Simulation summary

crystal, symmetry, functional, remark, result
SrTaS3, "Pnma, no. 62", r2SCAN, -, Ta-site μ_spin magnitude (incl. SOC) 0.20 μ_B
Ti4Nb3Bi, "P4/mmm, no. 123", r2SCAN, -, D(EF) 0.76 per eV per atom
BiMn2InO6, "R3, no. 146", r²SCAN+U, -, compression modulus 144 GPa
MoPd7, "I4/mmm, no. 139", r2SCAN, -, G-modulus 76.8 GPa; E 204 GPa; Poisson's ratio 0.33; ρ_calc 11.7 g/cm3; K 199 GPa; universal elastic anisotropy index 0.51
Ag5ScF8, "I-4, no. 82", r2SCAN, -, scandium electric field gradient (Vzz) 0.30 ×10²¹ V/m²; asymmetry parameter of the electric field gradient at Sc 0.00; magnitude of the Sc quadrupole coupling constant 1.61 MHz; frequency of the uppermost Sc NQR line 0.344 MHz
WCrMnGa, "F-43m, no. 216", r2SCAN, -, ⟨V_Bader⟩(W) 16.8 Å3; ⟨V_Bader⟩(Cr) 10.8 Å3; ⟨V_Bader⟩(Mn) 11.8 Å3; ⟨V_Bader⟩(Ga) 12.8 Å3
Ti5TaIn4, "P4/mmm, no. 123", r2SCAN, -, "resistivity × MFP, worst axis 46.9 ×10⁻¹⁶ Ω m²"
TaNbSe3, "Ama2, no. 40", HSE06, -, calculated band gap Eg 0.00 eV
Cs2NbI4F2, "I4/mmm, no. 139", r²SCAN+rVV10, -, volume per atom 39.0 Å3/atom
Sc4GaPSe2, "P2/m, no. 10", r2SCAN, -, compression modulus 83 GPa
BaScMg2, "P4/mmm, no. 123", r2SCAN, -, site-projected magnetic moment of Sc 0.22 μ_B
La2SiO4Te, "Pbcm, no. 57", r²SCAN shifted to the HSE06 gap, -, refractive index along the a axis at 589 nm 2.46; nb(589 nm) 2.45; nc(589 nm) 2.41
Ca4Pt4Si3, C2/c, r2SCAN, -, shortest Pt–Si bond length 2.41 Å; shortest Ca–Pt bond length 2.91 Å
VMnRuIr, F-43m, r2SCAN, -, average partial charge on vanadium by Bader partitioning 1.28 e; average partial charge on manganese by Bader partitioning 0.80 e; average partial charge on ruthenium by Bader partitioning -0.66 e; average partial charge on iridium by Bader partitioning -1.42 e
Ba2Mg6ZnIn, R-3m, r2SCAN, -, enthalpy of formation -0.14 eV/atom
Eu2InSbO7, Imma, r2SCAN, -, magnitude of the Sb quadrupole coupling constant 154 MHz; frequency of the uppermost Sb NQR line 45.0 MHz
Zr3AuS, Cmcm, r2SCAN, "metallic, and in good metals electrons carry most of the heat", B/G ratio 3.00; longitudinal speed of sound 4.84 km s⁻¹; transverse wave speed cT 2.33 km s⁻¹; average elastic wave velocity vm 2.61 km s⁻¹; Debye characteristic temperature 286 K; glass limit of κ_lat 0.71 W/m-K
Cr3Mn, "P4/mmm, no. 123", r2SCAN, -, saturation magnetization 0.19 T; spin polarization P at the Fermi energy 32 %
MgGa2Ge, P4/mmm, r2SCAN, -, first-neighbor distance r(Ga–Ga) 2.86 Å; shortest Mg–Ge bond length 2.86 Å
Tl2CdI2Cl2, "I4/mmm, no. 139", HSE06, -, calculated band gap Eg 2.94 eV
Fe2Ga9, "P2_1/c, no. 14", r2SCAN, -, compression modulus 79 GPa
TbFe2Ge2, "I4/mmm, no. 139", r2SCAN, -, Ge 4p orbital occupancy per atom 3.2; DOS-weighted average of E − EF over occupied Ge 4p states -3.38 eV
La2AlGe3, "Imm2, no. 44", r2SCAN, -, shortest Al–Ge bond length 2.44 Å; first-neighbor distance r(Ge–Ge) 2.46 Å; shortest La–Ge bond length 3.20 Å
MgTi4Zn5, P4/mmm, r2SCAN, -, "absorption cross section per particle volume (C_abs/V) for a small sphere immersed in water, 400 to 700 nm 13 μm²/μm³; absorption cross section per particle volume (C_abs/V) for a small sphere immersed in water, 700 to 1350 nm 5.2 μm²/μm³"